Relaxed structures from a DFT study of aniline adsorbed on bare tetragonal W2N(001), of the β-Mo2N type

They can include metastable forms and reference structures, such as a clean host or a free molecule. Learned potentials proposed many of the starting structures, and made any amorphous part.

A slab (C6H7N33W64), relaxed in r2SCAN+rVV10 with the first 48 atoms held:
110
Lattice="12.1025 0 0 0 12.1025 0 0 0 27" pbc="T T F"
W 3.026 0 5
W 9.077 0 5
W 0 3.026 5
W 6.051 3.026 5
W 3.026 6.051 5
W 9.077 6.051 5
W 0 9.077 5
W 6.051 9.077 5
N 4.538 1.513 5.143
N 10.59 1.513 5.143
N 1.513 4.538 5.143
N 7.564 4.538 5.143
N 4.538 7.564 5.143
N 10.59 7.564 5.143
N 1.513 10.59 5.143
N 7.564 10.59 5.143
W 0 0 5.286
W 6.051 0 5.286
W 3.026 3.026 5.286
W 9.077 3.026 5.286
W 0 6.051 5.286
W 6.051 6.051 5.286
W 3.026 9.077 5.286
W 9.077 9.077 5.286
W 1.513 1.513 6.96
W 7.564 1.513 6.96
W 4.538 4.538 6.96
W 10.59 4.538 6.96
W 1.513 7.564 6.96
W 7.564 7.564 6.96
W 4.538 10.59 6.96
W 10.59 10.59 6.96
N 3.026 0 7.103
N 9.077 0 7.103
N 0 3.026 7.103
N 6.051 3.026 7.103
N 3.026 6.051 7.103
N 9.077 6.051 7.103
N 0 9.077 7.103
N 6.051 9.077 7.103
W 4.538 1.513 7.246
W 10.59 1.513 7.246
W 1.513 4.538 7.246
W 7.564 4.538 7.246
W 4.538 7.564 7.246
W 10.59 7.564 7.246
W 1.513 10.59 7.246
W 7.564 10.59 7.246
W 0 12.101 8.896
W 6.059 0.005 9.136
N 1.499 1.5 9.077
N 7.57 1.51 9.075
W 9.064 3.033 9.144
N 4.532 4.531 9.086
N 10.592 4.537 9.074
W 0.004 6.052 9.143
W 6.051 6.052 9.133
N 1.513 7.567 9.076
N 7.574 7.573 9.086
W 3.035 9.067 9.14
N 4.545 10.592 9.07
N 10.604 10.607 9.065
W 3.005 3.006 9.177
W 9.099 9.096 9.173
W 3.061 0.029 9.328
W 6.045 3.023 9.345
W 3.029 6.051 9.345
W 9.071 6.05 9.341
W 6.054 9.073 9.345
W 0.019 3.046 9.351
W 12.091 9.079 9.356
W 9.071 12.078 9.354
N 12.078 12.1 10.917
W 4.574 1.504 10.99
W 10.639 1.48 10.986
W 1.506 4.581 10.985
W 7.551 4.551 10.991
W 10.594 7.531 10.982
W 4.546 7.554 10.991
W 7.534 10.595 10.987
W 1.469 10.659 10.995
W 7.571 1.538 11.079
W 1.599 1.557 11.14
W 4.533 4.529 11.089
W 10.559 4.542 11.075
W 1.538 7.56 11.079
W 7.569 7.564 11.089
W 10.531 10.502 11.14
W 4.522 10.554 11.07
N 9.059 3.048 11.36
N 3.055 3.062 11.417
N 6.046 6.05 11.356
N 12.097 6.053 11.367
N 9.037 9.035 11.426
N 3.027 9.059 11.363
N 6.047 12.095 11.351
C 0.862 10.969 13.11
C 1.379 0.243 13.228
C 11.141 1.209 13.173
C 0.53 1.383 13.206
C 11.466 10.816 13.271
C 10.67 11.974 13.504
H 2.377 0.357 13.64
H 10.609 1.984 13.727
H 0.889 2.274 13.715
H 1.421 10.257 13.722
H 11.156 9.935 13.835
H 8.799 0.496 13.974
H 9.048 10.946 14.17
N 9.47 11.864 14.157

A slab (C6H7N33W64), relaxed in r2SCAN+rVV10 with the first 48 atoms held:
110
Lattice="12.1025 0 0 0 12.1025 0 0 0 27" pbc="T T F"
W 3.026 0 5
W 9.077 0 5
W 0 3.026 5
W 6.051 3.026 5
W 3.026 6.051 5
W 9.077 6.051 5
W 0 9.077 5
W 6.051 9.077 5
N 4.538 1.513 5.143
N 10.59 1.513 5.143
N 1.513 4.538 5.143
N 7.564 4.538 5.143
N 4.538 7.564 5.143
N 10.59 7.564 5.143
N 1.513 10.59 5.143
N 7.564 10.59 5.143
W 0 0 5.286
W 6.051 0 5.286
W 3.026 3.026 5.286
W 9.077 3.026 5.286
W 0 6.051 5.286
W 6.051 6.051 5.286
W 3.026 9.077 5.286
W 9.077 9.077 5.286
W 1.513 1.513 6.96
W 7.564 1.513 6.96
W 4.538 4.538 6.96
W 10.59 4.538 6.96
W 1.513 7.564 6.96
W 7.564 7.564 6.96
W 4.538 10.59 6.96
W 10.59 10.59 6.96
N 3.026 0 7.103
N 9.077 0 7.103
N 0 3.026 7.103
N 6.051 3.026 7.103
N 3.026 6.051 7.103
N 9.077 6.051 7.103
N 0 9.077 7.103
N 6.051 9.077 7.103
W 4.538 1.513 7.246
W 10.59 1.513 7.246
W 1.513 4.538 7.246
W 7.564 4.538 7.246
W 4.538 7.564 7.246
W 10.59 7.564 7.246
W 1.513 10.59 7.246
W 7.564 10.59 7.246
W 6.059 12.089 8.874
N 1.51 1.509 9.066
N 7.536 1.498 9.145
W 3.018 3.042 9.14
W 9.078 3.031 9.07
N 4.538 4.533 9.075
N 10.582 4.531 9.064
W 6.052 6.045 9.146
W 12.09 6.044 9.14
N 1.515 7.564 9.091
N 7.565 7.566 9.074
W 9.087 9.073 9.142
N 4.549 10.601 9.07
N 10.585 10.588 9.073
W 12.095 12.094 9.138
W 3.046 9.09 9.172
W 0.013 3.033 9.326
W 9.077 6.047 9.342
W 3.039 6.062 9.345
W 6.02 9.04 9.335
W 0 9.072 9.344
W 2.995 12.076 9.338
W 6.107 3.049 9.355
W 9.055 12.098 9.361
W 10.622 1.536 10.944
N 6.014 12.078 10.886
W 4.549 1.453 10.963
W 1.518 4.541 10.983
W 7.577 4.554 10.993
W 4.543 7.53 10.989
W 10.592 7.565 10.991
W 1.472 10.6 10.977
W 7.493 10.611 10.992
W 1.51 1.545 11.064
W 4.539 4.533 11.076
W 10.663 4.576 11.078
W 7.589 7.542 11.074
W 1.514 7.571 11.092
W 4.46 10.488 11.138
W 10.581 10.579 11.079
N 9.12 3.09 11.22
W 7.632 1.53 11.258
N 0.004 0.01 11.35
N 3.01 3.045 11.35
N 0.027 6.077 11.374
N 6.05 6.054 11.367
N 2.973 9.03 11.421
N 9.088 9.058 11.354
C 4.731 0.935 13.106
C 7.043 11.112 13.135
C 7.187 0.479 13.227
C 6.113 1.393 13.24
C 5.63 10.661 13.248
C 4.535 11.562 13.221
H 9.24 0.446 13.33
N 8.465 1.103 13.319
H 6.285 2.401 13.603
H 4.013 1.524 13.677
H 5.476 9.681 13.687
H 3.61 11.236 13.687
H 7.724 10.572 13.797
H 8.565 1.836 14.015

A slab (C6H7N33W64), relaxed in r2SCAN+rVV10 with the first 48 atoms held:
110
Lattice="12.1025 0 0 0 12.1025 0 0 0 27" pbc="T T F"
W 3.026 0 5
W 9.077 0 5
W 0 3.026 5
W 6.051 3.026 5
W 3.026 6.051 5
W 9.077 6.051 5
W 0 9.077 5
W 6.051 9.077 5
N 4.538 1.513 5.143
N 10.59 1.513 5.143
N 1.513 4.538 5.143
N 7.564 4.538 5.143
N 4.538 7.564 5.143
N 10.59 7.564 5.143
N 1.513 10.59 5.143
N 7.564 10.59 5.143
W 0 0 5.286
W 6.051 0 5.286
W 3.026 3.026 5.286
W 9.077 3.026 5.286
W 0 6.051 5.286
W 6.051 6.051 5.286
W 3.026 9.077 5.286
W 9.077 9.077 5.286
W 1.513 1.513 6.96
W 7.564 1.513 6.96
W 4.538 4.538 6.96
W 10.59 4.538 6.96
W 1.513 7.564 6.96
W 7.564 7.564 6.96
W 4.538 10.59 6.96
W 10.59 10.59 6.96
N 3.026 0 7.103
N 9.077 0 7.103
N 0 3.026 7.103
N 6.051 3.026 7.103
N 3.026 6.051 7.103
N 9.077 6.051 7.103
N 0 9.077 7.103
N 6.051 9.077 7.103
W 4.538 1.513 7.246
W 10.59 1.513 7.246
W 1.513 4.538 7.246
W 7.564 4.538 7.246
W 4.538 7.564 7.246
W 10.59 7.564 7.246
W 1.513 10.59 7.246
W 7.564 10.59 7.246
W 6.031 0.019 8.871
W 0.003 0.007 9.132
N 1.508 1.514 9.082
N 7.538 1.504 9.084
N 4.544 4.533 9.082
N 10.581 4.539 9.089
W 6.069 6.045 9.141
W 12.1 6.042 9.128
N 7.559 7.544 9.066
N 1.52 7.572 9.083
W 9.093 9.031 9.136
N 4.549 10.62 9.051
N 10.571 10.587 9.066
W 3.041 3.021 9.164
W 9.068 3.02 9.174
W 3.039 9.09 9.155
W 9.145 0.101 9.338
W 2.993 6.016 9.34
W 5.998 9.038 9.332
W -0.001 9.085 9.332
W 3.028 12.09 9.337
W 0.01 3.034 9.354
W 6.068 3.017 9.375
W 9.053 6.068 9.371
W 7.558 10.651 10.867
N 6.083 12.059 10.884
W 4.628 1.383 11.04
W 10.646 1.513 11.002
W 1.496 4.547 10.998
W 7.538 4.567 11.016
W 4.527 7.467 10.967
W 10.612 7.564 10.992
W 1.488 10.591 10.977
W 1.568 1.533 11.083
W 4.474 4.504 11.091
W 10.558 4.562 11.092
W 1.478 7.565 11.082
W 7.523 7.766 11.143
W 4.425 10.462 11.114
W 10.622 10.623 11.061
W 7.664 1.6 11.169
N 6.071 6.053 11.328
N 9.158 9.112 11.313
N 0.035 0.026 11.365
N 3.021 3.027 11.396
N 9.134 3.064 11.438
N 12.1 6.032 11.358
N 2.965 8.995 11.388
C 6.711 10.277 13.099
C 5.258 10.551 13.149
C 7.234 0.67 13.182
C 7.635 11.329 13.166
C 5.77 0.933 13.278
N 7.126 8.865 13.26
C 4.848 11.96 13.292
H 8.664 11.111 13.443
H 3.858 0.032 13.696
H 8.029 8.837 13.727
H 5.469 1.857 13.763
H 4.694 9.865 13.786
H 7.81 1.236 13.919
H 6.459 8.388 13.865

A slab (C6H7N33W64), relaxed in rev-vdW-DF2 with the first 48 atoms held:
110
Lattice="12.1522 0 0 0 12.1522 0 0 0 27.1107" pbc="T T F"
W 3.038 0 5.021
W 9.114 0 5.021
W 0 3.038 5.021
W 6.076 3.038 5.021
W 3.038 6.076 5.021
W 9.114 6.076 5.021
W 0 9.114 5.021
W 6.076 9.114 5.021
N 4.557 1.519 5.164
N 10.633 1.519 5.164
N 1.519 4.557 5.164
N 7.595 4.557 5.164
N 4.557 7.595 5.164
N 10.633 7.595 5.164
N 1.519 10.633 5.164
N 7.595 10.633 5.164
W 0 0 5.308
W 6.076 0 5.308
W 3.038 3.038 5.308
W 9.114 3.038 5.308
W 0 6.076 5.308
W 6.076 6.076 5.308
W 3.038 9.114 5.308
W 9.114 9.114 5.308
W 1.519 1.519 6.989
W 7.595 1.519 6.989
W 4.557 4.557 6.989
W 10.633 4.557 6.989
W 1.519 7.595 6.989
W 7.595 7.595 6.989
W 4.557 10.633 6.989
W 10.633 10.633 6.989
N 3.038 0 7.132
N 9.114 0 7.132
N 0 3.038 7.132
N 6.076 3.038 7.132
N 3.038 6.076 7.132
N 9.114 6.076 7.132
N 0 9.114 7.132
N 6.076 9.114 7.132
W 4.557 1.519 7.276
W 10.633 1.519 7.276
W 1.519 4.557 7.276
W 7.595 4.557 7.276
W 4.557 7.595 7.276
W 10.633 7.595 7.276
W 1.519 10.633 7.276
W 7.595 10.633 7.276
W 0 12.15 8.945
N 1.509 1.508 9.113
N 7.6 1.516 9.118
N 4.552 4.551 9.129
N 10.635 4.554 9.118
N 1.518 7.598 9.12
N 7.602 7.601 9.129
N 4.562 10.634 9.114
N 10.643 10.646 9.103
W 6.083 0.004 9.174
W 3.02 3.021 9.215
W 9.099 3.046 9.183
W 0.003 6.077 9.182
W 6.075 6.076 9.174
W 3.047 9.104 9.181
W 9.133 9.13 9.211
W 3.075 0.033 9.369
W 6.074 3.037 9.39
W 0.023 3.06 9.391
W 3.041 6.077 9.39
W 9.109 6.074 9.385
W 6.076 9.111 9.389
W 12.137 9.115 9.397
W 9.105 12.124 9.395
N 12.127 0.001 10.975
W 10.683 1.493 11.038
W 1.515 4.597 11.048
W 10.635 7.564 11.044
W 7.567 10.636 11.05
W 1.473 10.698 11.049
W 4.59 1.512 11.053
W 7.604 1.537 11.134
W 4.553 4.549 11.144
W 7.584 4.568 11.054
W 10.61 4.561 11.129
W 1.538 7.593 11.133
W 4.563 7.586 11.054
W 7.6 7.596 11.144
W 4.538 10.606 11.126
W 1.599 1.556 11.189
W 10.579 10.551 11.194
N 9.099 3.058 11.398
N 6.072 6.076 11.394
N 12.148 6.078 11.404
N 3.039 9.1 11.402
N 6.073 12.146 11.387
N 3.064 3.07 11.451
N 9.08 9.077 11.462
C 11.211 1.239 13.238
C 0.828 11.005 13.178
C 1.378 0.213 13.301
C 0.556 1.38 13.271
C 11.473 10.88 13.33
C 10.705 12.066 13.578
H 2.392 0.305 13.697
H 10.693 2.042 13.782
H 0.941 2.267 13.786
H 1.377 10.265 13.778
H 11.148 10.005 13.908
H 8.851 0.605 14.09
N 9.503 11.985 14.23
H 9.043 11.075 14.251

A slab (C6H7N33W64), relaxed in vdW-DF2 with the first 48 atoms held:
110
Lattice="12.4571 0 0 0 12.4571 0 0 0 27.7911" pbc="T T F"
W 3.115 0 5.146
W 9.343 0 5.146
W 0 3.115 5.146
W 6.228 3.115 5.146
W 3.115 6.228 5.146
W 9.343 6.228 5.146
W 0 9.343 5.146
W 6.228 9.343 5.146
N 4.671 1.557 5.294
N 10.9 1.557 5.294
N 1.557 4.671 5.294
N 7.786 4.671 5.294
N 4.671 7.786 5.294
N 10.9 7.786 5.294
N 1.557 10.9 5.294
N 7.786 10.9 5.294
W 0 0 5.441
W 6.228 0 5.441
W 3.115 3.115 5.441
W 9.343 3.115 5.441
W 0 6.228 5.441
W 6.228 6.228 5.441
W 3.115 9.343 5.441
W 9.343 9.343 5.441
W 1.557 1.557 7.164
W 7.786 1.557 7.164
W 4.671 4.671 7.164
W 10.9 4.671 7.164
W 1.557 7.786 7.164
W 7.786 7.786 7.164
W 4.671 10.9 7.164
W 10.9 10.9 7.164
N 3.115 0 7.311
N 9.343 0 7.311
N 0 3.115 7.311
N 6.228 3.115 7.311
N 3.115 6.228 7.311
N 9.343 6.228 7.311
N 0 9.343 7.311
N 6.228 9.343 7.311
W 4.671 1.557 7.458
W 10.9 1.557 7.458
W 1.557 4.671 7.458
W 7.786 4.671 7.458
W 4.671 7.786 7.458
W 10.9 7.786 7.458
W 1.557 10.9 7.458
W 7.786 10.9 7.458
W 0.003 12.452 9.128
W 6.238 0.005 9.336
W 6.226 6.229 9.346
N 1.541 1.539 9.372
N 7.789 1.55 9.358
W 3.109 3.111 9.438
W 9.312 3.137 9.417
N 4.675 4.675 9.367
N 10.906 4.667 9.358
W 0.004 6.23 9.358
N 1.555 7.791 9.359
N 7.783 7.785 9.366
W 3.137 9.316 9.411
W 9.345 9.345 9.43
N 4.679 10.91 9.354
N 10.917 10.925 9.359
W 3.165 0.061 9.663
W 6.219 3.103 9.68
W 0.055 3.158 9.689
W 3.104 6.22 9.68
W 9.347 6.236 9.672
W 6.224 9.343 9.681
W 12.407 9.326 9.691
W 9.309 12.392 9.696
N 12.431 0.004 11.214
W 10.989 1.498 11.297
W 7.724 4.734 11.336
W 4.726 7.722 11.338
W 10.952 7.711 11.347
W 1.46 10.997 11.315
W 4.747 1.483 11.351
W 7.875 1.658 11.437
W 4.609 4.6 11.445
W 10.814 4.617 11.43
W 1.498 4.755 11.352
W 1.631 7.841 11.434
W 7.847 7.845 11.443
W 4.559 10.791 11.426
W 7.706 10.963 11.352
W 1.681 1.641 11.494
W 10.802 10.763 11.502
N 6.223 6.227 11.613
N 12.45 6.23 11.634
N 6.225 12.451 11.587
N 9.322 3.16 11.741
N 3.112 9.3 11.742
N 3.136 3.141 11.772
N 9.311 9.305 11.782
C 0.782 11.299 13.525
C 11.554 1.274 13.585
C 0.609 1.369 13.64
C 1.373 0.171 13.704
C 11.715 11.207 13.677
C 11.004 12.432 13.956
H 2.392 0.222 14.068
H 11.06 2.105 14.088
H 1.306 10.517 14.075
H 1.007 2.236 14.161
H 11.389 10.361 14.283
H 9.196 0.744 14.542
N 9.803 12.394 14.621
H 9.301 11.514 14.65
